First-principles data

1. HgIn2SnP4 (space group P-42m): DFT-PBEsol magnetic moment 0.00 Bohr magnetons per atom
2. Re6C2N (space group P-62m): DFT-r2SCAN magnetic moment 0.00 Bohr magnetons per atom
3. osmium iridium aluminum silicide Os₃IrAl₅Si (space group P4mm, #99): DFT-PBEsol magnetic moment 0.00 Bohr magnetons per atom
4. gallium zirconium tin telluride GaZr₄Sn₃Te₄ (space group P-42m, #111): DFT-r2SCAN magnetic moment 0.00 Bohr magnetons per atom